Calculated properties

- BaAu2F12 (#1): r2SCAN+rVV10 shifted to the HSE06 gap photon energy at which the direct absorption coefficient reaches 1 μm⁻¹ 4.21 eV, theoretical energy difference ΔE (absorption onset minus band gap) 0.13 eV, photon energy at which the direct absorption coefficient reaches 10 μm⁻¹ 4.52 eV, direct-transition absorption coefficient α(589 nm) 0.00 per μm, ideal solar cell efficiency for a 0.5 μm thick absorber with direct absorption only 0.0 %